an extra Sr atom in hydrogenated amorphous silicon carbide (SiC:H) with 42% H, charge +2, Fermi level at mid-gap, mean over cells' lowest sites / r²SCAN (remark: not checked against measurements; the glass is a bond-switching model) / solution energy (against bulk Sr): 0.79 eV / solution energy (against a free Sr atom): -1.04 eV
niobium disilicide [P6₂22, #180], interstitial zinc atom (Znᵢ) / RPBE on r2SCAN geometries (remark: not checked against measurements) / solution energy (against bulk Zn): 3.41 eV
titanium trialuminide [I4/mmm, #139], scandium replacing titanium (ScTi), rich limits from the elemental reference phases or the onset of spontaneous vacancy formation, neglecting secondary compound phases / PBEsol on r2SCAN geometries (remark: not checked against measurements) / solution energy (Ti-rich, Sc from bulk Sc): 0.27 eV / solution energy (Al-rich, Sc from bulk Sc): -1.35 eV
niobium diboride [P6/mmm, #191], interstitial palladium atom (Pdᵢ) / r²SCAN (remark: not checked against measurements; the ideal crystal is unstable in this method; it pushes an atom of B off its site) / solution energy (against bulk Pd): 6.79 eV
zirconium(IV) carbide [Fm3̄m, #225], magnesium replacing zirconium (MgZr), rich limits from the elemental reference phases or the onset of spontaneous vacancy formation, neglecting secondary compound phases / r²SCAN (remark: not checked against measurements) / solution energy (Zr-rich, Mg from bulk Mg): 3.64 eV / solution energy (C-rich, Mg from bulk Mg): 2.50 eV
Ta5N6 [P63/mcm], Cd on Ta's site, the lowest of the inequivalent sites / r²SCAN (remark: not checked against measurements; the ideal crystal is unstable in this method) / solution energy (against bulk Cd and bulk Ta): 3.07 eV
niobium subnitride [P3̄1m, #162], indium replacing niobium (InNb) / PBEsol on r2SCAN geometries (remark: not checked against measurements) / solution energy (against bulk In and bulk Nb): 2.99 eV
vanadium aluminium carbide [P6₃/mmc, #194], interstitial niobium atom (Nbᵢ) / PBEsol on r2SCAN geometries (remark: not checked against measurements; it pushes an atom of V off its site) / solution energy (against bulk Nb): 4.30 eV
RuTi [Pm-3m], Zn on Ti's site / PBEsol on r2SCAN geometries (remark: not checked against measurements; may not be converged with the cell's size) / solution energy (against bulk Zn and bulk Ti): 0.86 eV
niobium(III) nitride [P6̄m2, #187], rhodium replacing nitrogen (RhN), rich limits from the elemental reference phases or the onset of spontaneous vacancy formation, neglecting secondary compound phases / RPBE on r2SCAN geometries (remark: not checked against measurements) / solution energy (Nb-rich, Rh from bulk Rh): 5.97 eV / solution energy (N-rich, Rh from bulk Rh): 7.88 eV
hafnium(III) nitride [Fm3̄m, #225], one Br atom captured by the N monovacancy, 6 Hf and 12 N around the Br atom, energy to form the vacancy counted, Br₂ gas as the Br source, removed N placed in a pure N reservoir / PBEsol on rescaled r2SCAN geometries (remark: not checked against measurements) / solution energy (without zero-point energy): 7.27 eV / solution energy (with zero-point energy from r2SCAN): 7.31 eV
Ni₂Al₃ [P3̄m1, #164], gold replacing aluminum (AuAl), lowest-energy inequivalent site, rich limits bounded by the elemental phases or spontaneous vacancy formation, competing compounds not considered / PBEsol on r2SCAN geometries (remark: not checked against measurements) / solution energy (Ni-rich, Au from bulk Au): -0.07 eV / solution energy (Al-rich, Au from bulk Au): 0.97 eV
nickel monosilicide [Pnma, #62], interstitial phosphorus atom (Pᵢ), lowest-energy site, P referenced to PH₃ with H₂ as by-product / r2SCAN+rVV10 on rescaled r2SCAN geometries (remark: not checked against measurements; the lowest interstitial has a host atom off its site, which may take a high barrier to reach; in the undisturbed crystal it would dissolve less, bind to vacancies much more strongly and perhaps move faster) / solution energy (without zero-point energy): 2.62 eV / solution energy (with zero-point energy from r2SCAN): 2.44 eV
glassy HfAl₂O₅, one H2 molecule, at the minimum-energy site of one simulation cell, centre 2.27 Å from the closest atom of the guest-free glass, closest contact H···O = 2.03 Å / r2SCAN on r2SCAN+rVV10 geometries (remark: not checked against measurements; a learned potential made the glass; for the intact gas, which may also react with the glass) / solution energy (from the free gas, negative if bound): 0.36 eV
zirconium disilicide [Cmcm, #63], cadmium replacing zirconium (CdZr), rich limits from the elemental reference phases or the onset of spontaneous vacancy formation, neglecting secondary compound phases / r²SCAN (remark: not checked against measurements) / solution energy (Zr-rich, Cd from bulk Cd): 4.35 eV / solution energy (Si-rich, Cd from bulk Cd): 2.77 eV
amorphous TiSi2O6, one Kr atom, at one cell's lowest site, centred 2.73 Å from the nearest atom of the undisturbed glass, closest contact Kr to O 2.98 Å / rev-vdW-DF2 on r2SCAN+rVV10 geometries (remark: not checked against measurements; a learned potential made the glass; bonds of the glass change; counted from a lower form of the glass) / solution energy (from the free gas, negative if bound): 0.21 eV
interstitial Co in organosilicate glass (SiCOH) where methyl groups number one-third of the Si atoms, charge state q = +2, electron chemical potential at midgap, average over the cells' most stable sites / HSE06 on r2SCAN geometries (remark: not checked against measurements; the glass is a bond-switching model) / solution energy (against a free Co atom): -0.37 eV
an extra Ta atom in organosilicate glass (SiCOH) with two methyl groups to three Si, charge 0, mean over cells' lowest sites / PBEsol on r2SCAN geometries (remark: not checked against measurements; the glass is a bond-switching model) / solution energy (against bulk Ta): 4.36 eV / solution energy (against a free Ta atom): -4.57 eV
molybdenum monocarbide [P6̄m2, #187], palladium replacing molybdenum (PdMo) / RPBE on r2SCAN geometries (remark: not checked against measurements) / solution energy (against bulk Pd and bulk Mo): 3.13 eV
RhSi [Pnma], interstitial Ti / RPBE on r2SCAN geometries (remark: not checked against measurements) / solution energy (against bulk Ti): 2.46 eV
an extra Mo atom in amorphous MgAl2O4, charge 0, mean over cells' lowest sites / r2SCAN+rVV10 on r2SCAN geometries (remark: not checked against measurements; a learned potential made the glass) / solution energy (against bulk Mo): 5.26 eV / solution energy (against a free Mo atom): -0.73 eV
iridium(IV) oxide [P4₂/mnm, #136], rhodium replacing iridium (RhIr) / RPBE on r2SCAN geometries (remark: not checked against measurements) / solution energy (against bulk Rh and bulk Ir): -0.23 eV
hafnium diboride [P6/mmm, #191], iridium replacing boron (IrB) / PBEsol on r2SCAN geometries (remark: not checked against measurements; may not be converged with the cell's size) / solution energy (against bulk Ir and bulk B): 5.07 eV
an extra Co atom in amorphous SiO2 with one OH group to six Si, charge +1, Fermi level at mid-gap, mean over cells' lowest sites / HSE06 on r2SCAN geometries (remark: not checked against measurements; the glass is a bond-switching model) / solution energy (against a free Co atom): -2.24 eV